Calculated properties

clean Mo(110), reaction MoO2Cl2 → MoO2Cl* + Cl* at a full inhibitor layer of methanethiol (bound by MeSH → CH3S* + ½ H2; 7.8 per nm²), less one molecule per cell,, 1.54 nm² cell by r2SCAN+rVV10 (remark: not checked against measurements; a product has no bond to the surface, and might desorb; its electronic state is in doubt) => ΔE_rxn (separated reactants → adsorbed products) -0.78 eV
zinc-blende Si0.5Ge0.5 (F-43m), interstitial B atom, an ordered alloy, charge -1, Cs symmetry, atom: the defect's B, with 3 Si and 1 Ge as neighbours by r²SCAN (remark: the defect has a further local mode, which wasn't calculated; may depend on the cell's size and k-points) => Einstein frequency along the stiffest axis (all other atoms fixed) 634 1/cm, single-atom vibrational frequency along the axis of intermediate stiffness with all other atoms frozen 601 1/cm, Einstein wavenumber along the softest principal axis (all other atoms fixed) 481 1/cm
titanium silicide TiSi2 (Fddd), (010) cleavage, C54 structure, axes b < a < c, cut between atomic planes 1.20 Å apart, with Ti and Si outermost on both sides by RPBE on rescaled r2SCAN geometries (remark: not checked against measurements) => Griffith work of fracture after relaxation in a 1×1 in-plane cell (both fracture surfaces together) 3.79 J m-2, rigid W_sep (both faces together, unrelaxed) 4.01 J m-2, peak cohesive stress in unrelaxed cleavage, approximated by the stress at r2SCAN's peak-stress opening 29.5 GPa
gas-phase dissociative electron attachment e⁻ + GaMeI → GaMe + I⁻ by r2SCAN-D4//ωB97X-D3(BJ) (remark: not checked against measurements) => minimum energy thermochemically required for the reaction at 0 K -1.03 eV
amorphous MoO3, OH coverage 4.1 nm⁻² (native MoOx model), inhibitor layer of pyridine (bound by pyridine → C5H4N* + H*), 1.46 nm² cell by HSE06-D3(BJ)//r2SCAN+rVV10 (remark: r2SCAN+rVV10 missed its lab check on layers' densities and losses; its electronic state is in doubt; not fully relaxed; one more molecule would fit; one patch of a glass that a learned potential made; sensitive to the site; some protons have moved; this layer may not form) => θ_sat, until sites run out or further molecules gain over 1.0 eV less than the first 2.0 molecules per nm²
molybdenum silicide MoSi2, (530) slab, C11b structure, unreconstructed, vicinal to (110) by PBEsol (remark: not checked against measurements) => γ_surf 2.7 J m-2
S-decorated Σ3(112)/[1-10] STGB in fcc-Rh, interstitial, 5.65 solute atoms per nm² by r2SCAN + Landauer transport (remark: this method missed its lab check on pure metals' clean boundaries; the solute changed the boundary's structure; the functionals differ widely on the added resistance; may not be converged) => ΔγGB (specific resistance change from the clean GB) 0.121 fΩ m², specific resistance 0.488 fΩ m², average electron reflection coefficient 53.1 %, Landauer–Büttiker conductance per unit area 1.087 ×10¹⁵ S/m²
Mg + Ti system (two neutral atoms in free space), lowest electronic state found, spin-unrestricted by scalar-relativistic ωB97M-V (remark: unlike r2SCAN's) => 2M_S at R = 1.4 Å 0.00, 2M_S at R = 1.5 Å 0.00
amorphous Al2O3 between W(110) electrodes with 6.2 more O per nm², Al atom (bonded to 4 O at 1.75 to 1.78 Å; 3.0 Å into the amorphous Al2O3 from the electrode's outer plane) in a stack by PBEsol ΔSCF on r2SCAN geometries (remark: atoms' shifts narrowly missed their lab check; one small model of the interface; the stack has a lower, rebuilt form; the oxide's binding energies are probably too high) => binding energy of the aluminum 2p core level from the Fermi energy, calibrated using one experimental line 75.43 eV
an isolated pair of neutral Kr atoms, lowest electronic state found, spin-unrestricted by scalar-relativistic PBE0 (remark: unlike r2SCAN's) => 2M_S at R = 1.2 Å 0.00
solid Zn(tmeda)Cl2, molecular crystal, space group P21/c, 4 formula units per primitive cell by r2SCAN-D4//rev-vdW-DF2 (remark: the same calculation in rev-vdW-DF2 missed its lab check on differences between like compounds) => electronic sublimation energy (no vibrational corrections) 120.9 kJ/mol, sublimation enthalpy ΔH_sub at 298 K 115.1 kJ/mol, ΔE_disp (D4 part of the static sublimation energy) 47.3 kJ/mol
non-crystalline Si3N4 with 4.3 surface NH2 and 4.3 surface NH per square nanometer, (cyclopentadienyl)trimethoxohafnium adsorbed on a full inhibitor layer of acetic acid (bound by AcOH + NH2* → C2H3O2* + NH3; 4.3 per nm²), less one molecule per cell,, 1.16 nm² cell, gas at 10 Pa by transition-state theory on r2SCAN+rVV10 (remark: not checked against measurements; one patch of a glass that a learned potential made; the slab has a lower form; with estimated vibrations) => log10 of the equilibrium fractional coverage of the molecular (non-dissociated) precursor state at 250 °C, ignoring its reactions -5.6
hydroxylated β-Ga2O3(010) slab with initial terminal and bridging OH densities of 5.8 and 5.8 nm⁻², respectively, and Cl in place of 0.7 OH per nm², reaction OH(surface) + 1/2 Cl2(g) → Cl(surface) + 1/2 O2(g) + 1/2 H2(g), 1.37 nm² cell by r2SCAN+rVV10 (remark: not checked against measurements) => average reaction energy from zero to this coverage 0.91 eV
a shorted capacitor of polar (Pca21) HfO2 (001) between Cu(111) electrodes, 8 cation planes thick, fcc Cu strained to fit the film, abrupt single-domain model, polarization counted from cubic fluorite by LDA on r2SCAN+rVV10 geometries (remark: not checked against measurements; the electrode is strained by up to 5.3%) => through-thickness electric field in the film (positive along P, negative against it) 1.1 MV/cm
protolytic elimination of HF from TiF4 + HCOOH to form Ti(HCOO)F3 in the gas phase by ωB97M-V//ωB97X-D3(BJ) => quantum tunnelling correction factor at 100 °C from the Eckart model for the highest transition state 1, quantum tunnelling correction factor at 200 °C from the Eckart model for the highest transition state 1, quantum tunnelling correction factor at 300 °C from the Eckart model for the highest transition state 1, quantum tunnelling correction factor at 400 °C from the Eckart model for the highest transition state 1
amorphous phase of In-Ga-Zn-O with 4:2:3 cation stoichiometry, O vacancy (charge +1; the missing O was bonded to 3 In and 1 Zn; nearest metals Zn at 2.0 Å, In at 2.1 Å, In at 2.5 Å, In at 3.0 Å and Zn at 3.6 Å) by HSE06 on r2SCAN geometries (remark: not checked against measurements; a learned potential made the glass; it may ionize in a larger cell; this form is never the stable one in HSE06) => In, Ga and H hyperfine-induced ESR width (SD of the full spectrum about its centre) 283.3 mT, square root of the second central moment of the full EPR spectrum due to In, Ga and H hyperfine interactions without the nucleus contributing most 42.9 mT, normalized participation ratio of the spin density (~170-atom cell) 0.065
H loss from CH3NH* to give CH2NH* and H* on the N-terminated (10-11) facet of epsilon-TaN by rev-vdW-DF2 (remark: not checked against measurements) => ΔE_rxn (species adsorbed separately) -0.88 eV
amorphous HfO2 with 6.7 OH per nm², reaction O-[C4H12NSi]* + Hf(NMe2)4 → O-Hf(NMe2)3* + [C4H12NSi]NMe2 (Hf(NMe2)4 = tetrakis(dimethylamido)hafnium) at a full inhibitor layer of bis(dimethylamino)dimethylsilane (bound by SiMe2(NMe2)2 + H* → SiC4H12N* + C2H7N; 1.7 per nm²), less one molecule per cell,, 1.19 nm² cell by optB88-vdW//r2SCAN+rVV10 (remark: not checked against measurements; one patch of a glass that a learned potential made; other bonds change too) => ΔE_rxn (separated reactants → adsorbed products) -1.61 eV
rutile SnO2 (P42/mnm), C on O's site, in its lowest form at each charge by DD-r2SCAN (remark: the supercell may bias an open shell's anisotropy; not checked against measurements) => lowest principal value of the elastic dipole tensor for q = -1, EF = E_VBM (positive = expansive) 10.5 eV, elastic dipole tensor, middle principal component, q = -1, EF at VBM, positive if the defect expands the lattice 11.3 eV, maximum eigenvalue of the elastic dipole tensor Pij for q = -1 and EF = E_VBM (positive = expansive) 12.2 eV
initially clean monoclinic ZrO2(-111) with 1.5 O atoms per nm² replaced by S, 1.33 nm² cell by r2SCAN+rVV10 (remark: from a provisional projection) => initial-state average ICOHP of the back bonds to O left unbroken, for surface Zr that gains 1 added S neighbors -4.44 eV, bond-averaged ICOHP for intact back bonds from surface Zr with 1 added S to neighboring O, after modification -4.53 eV
Au_4 cluster on a 1T-HfS2 monolayer, lowest form found, unreacted with the surface by rev-vdW-DF2 (remark: the same calculation in r2SCAN+rVV10 missed its lab check) => E_form per atom (vs. bulk metal) 1.24 eV, Eb = (E_slab + n E_atom − E_cluster/slab)/n 2.13 eV, fragmentation energy, N → 2 + 2 atoms, both fragments adsorbed 1.17 eV
a shorted capacitor of tetragonal (P4mm) BaTiO3 (001) between MoO2-ended SrMoO3(001) electrodes, 17 cation planes thick, ending in BaO, cubic perovskite SrMoO3 strained to fit the film, abrupt single-domain model by r2SCAN+rVV10 (remark: not checked against measurements) => out-of-plane lattice strain in the center of the film relative to bulk under the same in-plane strain -0.8 %, mean out-of-plane polar cation–anion displacement δz in the bulk crystal 0.14 Å
Hf2Si2O5N2 (amorphous), reaction Si-O + H2O → Si-OH + H-O of one molecule with one Si-O bond, at one 1.64 Å bond picked for a low transition state, with the attacked Si bonded to 3 O and 1 N, and the leaving O to 1 Si and 2 Hf at angles of 90° and 138° to the bond by r2SCAN+rVV10 (remark: this method missed its lab check on reaction energies; a learned potential made the glass; other bonds change too; the search is unsure in glasses with a metal; the attacked bond doesn't fully break) => reaction energy relative to the gas-phase molecule and the pristine glass (negative = exothermic) -0.51 eV
Ge (Fd-3m), perfect 60° dislocation, Burgers vector 1/2⟨110⟩, line along ⟨110⟩, glide plane (111), core structure: glide set, with a 5/7 ring and its core atoms paired along the line, dipole array with cores 20 Å apart by r²SCAN (remark: the same calculation in HSE06 missed its lab check; the cell has little or no gap, so it may not be converged) => topmost filled level measured from the top of the bulk valence band, at a bulk gap of 0.34 eV 0.04 eV, lowest unoccupied level relative to the bulk VBM (bulk band gap 0.34 eV) 0.11 eV
tetragonal (P42/nmc) Hf0.5Zr0.5O2 with Sc on 6.25% of the cation sites and Ta on 6.25% of the cation sites, stress-free, one quasi-random Hf14Zr14Sc2Ta2O64 cell by r2SCAN+rVV10 => average Z*_Born(Sc) 4.04 e, average Z*_Born(Hf) 5.32 e, average Z*_Born(Zr) 5.40 e, average Z*_Born(Ta) 6.26 e, average Z*_Born(O) -2.67 e
otherwise clean Si(001)-2×1, strained by −1.5% in its plane, reaction SiH2Cl* → SiHCl* + H* (decomposition of an adsorbed fragment; the group's H moves to a surface Si atom that is three or more bonds from its site, and its Si atom bonds to a surface Si atom that is two bonds from its site) at the two atoms of one dimer (Si-SiH2Cl and Si-Cl), 2.29 nm² cell by HSE06-D3(BJ)//r2SCAN+rVV10 (remark: r2SCAN+rVV10 missed its lab check on barriers; a lower path may exist) => activation energy barrier (Ea) 1.61 eV, reverse barrier 2.45 eV
clean Cu(100), ordered monolayer of the thiol C12H26S (R-SH → RS* + ½ H2, R = dodecyl), 3.94 molecules per nm², 1 per cell by optB88-vdW on rev-vdW-DF2 geometries (remark: not checked against measurements; noisy by about 0.05 eV) => work function Φ of the uncoated substrate 4.84 eV
tetragonal (P42/nmc) HfO2 with La on 12.5% of the cation sites and Nb on 12.5% of the cation sites, stress-free, one quasi-random Hf24La4Nb4O64 cell by PBEsol (remark: the same calculation in r2SCAN+rVV10 missed its lab check; the tetragonal cell is distorted, and is tetragonal only on average) => mean static k value at fixed strain 42.3, lowest principal static dielectric constant at constant strain 26.9, intermediate principal component of the static permittivity tensor (clamped) 45.8, highest principal static k value at fixed strain 54.3
Al(CH3)2* + TiBr4* -> Al(CH3)2Br* + TiBr3* on γ-TiAl(110) with Al termination by harmonic transition-state theory on rev-vdW-DF2 (remark: this method missed its lab check on barriers; a lower minimum lies just before the saddle) => log10 k_fwd (s⁻¹ per site, unit coverages) at 200 °C 11.5, log10 k_fwd (s⁻¹ per site, unit coverages) at 300 °C 11.6, log10 k_fwd (s⁻¹ per site, unit coverages) at 400 °C 11.7
(0001)-oriented α-Al2O3 with its surface hydroxylated to 15.3 bridging OH per nm², surface O atom (bonded to H and 2 Al, and to Ti of the adsorbate; donating 2 H bonds to O; level with the adsorbate-free surface's top heavy atom; one of 3 alike) beside intact adsorbed TiCl4, coverage 0.73 per nm² by r2SCAN on r2SCAN+rVV10 geometries => Q_Bader of O (ground state) -1.46 e, q_Bader(O) with the core hole (hole charge included) -0.97 e, peak-to-peak variation of the initial-state oxygen 1s shift among like atoms 0.34 eV
B2 C1 La1 Ni2 (I4/mmm), r2SCAN structure by LAK + Boltzmann transport with a constant mean free path (remark: the same calculation in r2SCAN missed its lab check; a component's sign depends on the scattering that is assumed) => ordinary Hall effect (OHE) coefficient in a weak a-axis magnetic field at 295 K (negative for electrons) -1.18 ×10⁻¹⁰ m³/C, ordinary Hall coefficient R0 in the low-field limit (T = 295 K, H ∥ c, negative for electrons) 0.042 ×10⁻¹⁰ m³/C, directional mean of the ordinary Hall coefficient for ωcτ ≪ 1 at 295 K (RH < 0 for electrons) -0.770 ×10⁻¹⁰ m³/C
O-deficient site (V_O) with added N close to the a-SiO2/a-InGaZnO4 interface, 6.4 Å into the amorphous InGaZnO4 from interface 1 by HSE06 (remark: one site in one model) => net magnetic moment (spin only) in charge state +4 1 μB, closest-neighbor bond length of the N atom, to O, charge state +4 1.31 Å, IAO atomic charge of N for the defect in charge state +4 0.10 e, maximum Hirshfeld spin moment on a single atom (N), charge state +4 0.50 μB